Calculated properties

Si(100)-(2×1), with one F on each dimer atom, Cl atom (bonded to Si of the surface) of reacted BCl3 (split into BCl2F (with F from the slab, with no bond to the surface) and Cl (on Si)), coverage 0.85 per nm²
functional: r²SCAN+rVV10
remark: other products may be lower
chlorine–silicon bond distance to the surface: 2.06 angstrom
Δz above the uppermost heavy atom of the adsorbate-free surface: 0.4 angstrom

clean Si-Co-Si trilayer-terminated CoSi₂(111), Cl atom (bonded to Si; one of 2 alike) of intact adsorbed SiCl2, coverage = 0.91/nm2
functional: r²SCAN+rVV10
Cl–Si bond length: 2.06 angstrom
Δz above the uppermost heavy atom of the adsorbate-free surface: 2.9 angstrom

pristine TiN (100) facet, Cl atom (in Cl3Si; bonded to Si, and to Ti of the surface; one of 2 alike) of reacted SiCl4 (split into Cl3Si (on Ti) and Cl (on Ti)), coverage = 0.86/nm2
functional: r²SCAN+rVV10
remark: other products may be lower
Cl–Si bond length: 2.22 angstrom
chlorine–titanium bond distance to the surface: 2.66 angstrom
Δz above the uppermost heavy atom of the adsorbate-free surface: 2.5 angstrom

amorphous Al2O3 with 7.2 F per nm², Cl atom (bonded to Si, and to Al of the surface) of intact adsorbed SiMe3Cl, coverage 0.90 per nm²
functional: r²SCAN+rVV10
remark: one small patch, and a learned potential made the glass; the surface is metastable, as it has a lower form
Cl–Si bond length: 2.18 angstrom
chlorine–aluminum bond distance to the surface: 2.46 angstrom
Δz above the uppermost heavy atom of the adsorbate-free surface: 0.6 angstrom

pristine RuAl (110) facet, Cl atom (in Cl2Si; bonded to Si; one of 2 alike) of reacted Si2Cl6 (split into Cl3Si2 (on Ru) and 3 × Cl (on Al and Ru)), coverage = 1.00/nm2
functional: r²SCAN+rVV10
remark: other products may be lower
Cl–Si bond length: 2.10 angstrom
Δz above the uppermost heavy atom of the adsorbate-free surface: 3.3 angstrom

hydroxylated monoclinic HfO₂(1̄11) surface (2.3 terminal OH/nm², 2.3 bridging OH/nm²), Cl atom (bonded to Si; accepting an H bond from O) of intact adsorbed Si(nPr)Cl3, coverage = 0.76/nm2
functional: r²SCAN+rVV10
remark: at best metastable, as a reacted form is lower
Cl–Si bond length: 2.24 angstrom
H···A contact length of the accepted hydrogen bond (D = O): 2.24 angstrom
Δz above the uppermost heavy atom of the adsorbate-free surface: 2.0 angstrom

β-Si₃N₄(0001) surface with 6.0 NH₂ and 6.0 NH groups per nm², Cl atom (bonded to Si; one of 2 alike) of intact adsorbed SiCl2, coverage = 0.67/nm2
functional: r²SCAN+rVV10
remark: at best metastable, as a reacted form is lower
Cl–Si bond length: 2.17 angstrom
Δz above the uppermost heavy atom of the adsorbate-free surface: 2.5 angstrom

uncovered (110) face of tungsten, Cl atom (bonded to Si, and to W of the surface) of intact adsorbed SiMe3Cl, coverage = 0.88/nm2
functional: r²SCAN+rVV10
remark: at best metastable, as a reacted form is lower
Cl–Si bond length: 2.15 angstrom
chlorine–tungsten bond distance to the surface: 2.64 angstrom
Δz above the uppermost heavy atom of the adsorbate-free surface: 2.7 angstrom